DFT results

compound & symmetry & theory & minimum optical phonon frequency ω$_{min}$ at the Γ point (imaginary modes negative) [cm-1] \\
\hline
CdHgSeTe & P3m1, no. 156 & MACE-MPA-0 (machine-learned potential) & 26.01 \\